Formula; Case; Method; Remark; Result
hydroxylated monoclinic HfO2(001), with 7.6 bridging OH per nm²; reaction O-H* + InMe3 → O-InMe2* + CH4 (first ligand exchange), 1.06 nm² cell; HSE06-D3(BJ)//r2SCAN+rVV10; not checked against measurements; "pre-reaction adsorption energy (negative = energetically favorable) -1.28 eV; ΔE from infinitely separated reactants to infinitely separated products -2.15 eV; energy of reaction with all products still adsorbed, relative to the isolated reactants -2.43 eV; energy of desorption of the volatile reaction product 0.27 eV"
Ir(111) at zero adsorbate coverage; etch step CHF3(g) → CHF2 (on 1 Ir) + F (on 1 Ir) (CHF3 breaking its C-F bond), 1.02 nm² cell; r2SCAN+rVV10; not checked against measurements; "adsorption energy of the reactant in the initial state, negative when bound -0.28 eV; reaction energy referenced to the separated reactants -0.17 eV"
clean Si(111)-2×2 with adatoms; "reaction SiH3CH3(g) → SiH3* + CH3* (dissociative adsorption; SiH3 goes to the Si rest atom and CH3 to the Si adatom) at an adatom and the nearest rest atom (bare Si and bare Si), 1.54 nm² cell"; HSE06-D3(BJ)//r2SCAN+rVV10; not checked against measurements; "pre-reaction adsorption energy (negative = energetically favorable) -0.46 eV; reaction energy ΔEr with respect to the isolated reactants -2.26 eV"
(101)-oriented SiO2 in the alpha-cristobalite phase with 4.9 surface F atoms per nm²; etch step (*O)3SiF + Cl(g) → (*O)2SiClF + *O• (Cl• breaking the Si-O back bond, from the Si side), 1.63 nm² cell; r2SCAN+rVV10; "not checked against measurements; without the halogen atom's spin-orbit coupling"; "energy of adsorption before reaction (negative = favourable) -0.22 eV; ΔE_rxn from isolated reactants to product 0.94 eV"